Computed values

## a single Ag adatom on Al(111) under 1.5% of biaxial tension
r2SCAN+rVV10 results
remark: this method missed its lab check on metal adatoms
adatom adsorption energy, E_ads = E(slab+atom) − E(slab) − E(atom): -2.440 eV

## single Ga adatom on the Mo(110) surface
RPBE results
remark: the same calculation in r2SCAN+rVV10 missed its lab check on metal adatoms
adatom adsorption energy, E_ads = E(slab+atom) − E(slab) − E(atom): -3.019 eV

## Mg adatom on θ-TaN(0001) with 1 ML NH at the next N sites
rev-vdW-DF2 results
remark: the same calculation in r2SCAN+rVV10 missed its lab check on metal adatoms; an idealized termination
adatom adsorption energy, E_ads = E(slab+atom) − E(slab) − E(atom): -1.520 eV

## Mo/graphene (single adatom) at 1.5% biaxial tension
r2SCAN+rVV10 results
remark: this method missed its lab check on metal adatoms; functionals disagree on its spin
adatom adsorption energy, E_ads = E(slab+atom) − E(slab) − E(atom): -0.346 eV

## single Al adatom on Ta(110) with both in-plane lattice constants reduced by 1.5%
DFT (PBEsol) results
remark: the same calculation in r2SCAN+rVV10 missed its lab check on metal adatoms
adatom adsorption energy, E_ads = E(slab+atom) − E(slab) − E(atom): -3.918 eV

## single Ag adatom on the Nb(110) surface
DFT (PBEsol) results
remark: the same calculation in r2SCAN+rVV10 missed its lab check on metal adatoms
adatom adsorption energy, E_ads = E(slab+atom) − E(slab) − E(atom): -3.112 eV

## single Ta adatom on single-layer WSe₂ with its in-plane lattice constant expanded by 1.5% in both directions
DFT (PBEsol) results
remark: the same calculation in r2SCAN+rVV10 missed its lab check on metal adatoms; a closer site of lower spin may have been missed; the adatom is metastable, as it's lower once it enters or rearranges the surface
adatom adsorption energy, E_ads = E(slab+atom) − E(slab) − E(atom): -2.424 eV

## single Ga adatom on the Ti(0001) surface
r2SCAN+rVV10 results
remark: this method missed its lab check on metal adatoms
adatom adsorption energy, E_ads = E(slab+atom) − E(slab) − E(atom): -3.408 eV

## single Al adatom on Cu(111) with both in-plane lattice constants reduced by 3%
r2SCAN+rVV10 results
remark: this method missed its lab check on metal adatoms
adatom adsorption energy, E_ads = E(slab+atom) − E(slab) − E(atom): -3.178 eV

## O adatom on bare InP(110)
HSE06+D3(BJ)//r2SCAN+rVV10 results
remark: not checked against measurements
adatom adsorption energy, E_ads = E(slab+atom) − E(slab) − E(atom): -4.324 eV

## isolated In adatom on a 1T-SnS₂ monolayer
HSE06+D3(BJ)//r2SCAN+rVV10 results
remark: the same calculation in r2SCAN+rVV10 missed its lab check on metal adatoms; D3's coefficients switch near this geometry; the program warned about an electronic state; may depend on the cell and k-mesh
adatom adsorption energy, E_ads = E(slab+atom) − E(slab) − E(atom): -2.340 eV

## a single Y adatom on Fe(100)
RPBE results
remark: the same calculation in r2SCAN+rVV10 missed its lab check on metal adatoms
adatom adsorption energy, E_ads = E(slab+atom) − E(slab) − E(atom): -3.897 eV

## single Pt adatom on Ru(0001) with both in-plane lattice constants reduced by 3%
DFT (PBEsol) results
remark: the same calculation in r2SCAN+rVV10 missed its lab check on metal adatoms
adatom adsorption energy, E_ads = E(slab+atom) − E(slab) − E(atom): -5.689 eV

## single Pd adatom on the Pt(100) surface
DFT (PBEsol) results
remark: the same calculation in r2SCAN+rVV10 missed its lab check on metal adatoms
adatom adsorption energy, E_ads = E(slab+atom) − E(slab) − E(atom): -4.354 eV

## Co self-adatom on Co(0001) in the presence of 0.25 ML N
RPBE results
remark: the same calculation in r2SCAN+rVV10 missed its lab check on metal adatoms; the added element's arrangement is assumed
adatom adsorption energy, E_ads = E(slab+atom) − E(slab) − E(atom): -3.630 eV

## single Cr adatom on the Re(0001) surface
RPBE results
remark: the same calculation in r2SCAN+rVV10 missed its lab check on metal adatoms; functionals disagree on its spin
adatom adsorption energy, E_ads = E(slab+atom) − E(slab) − E(atom): -2.619 eV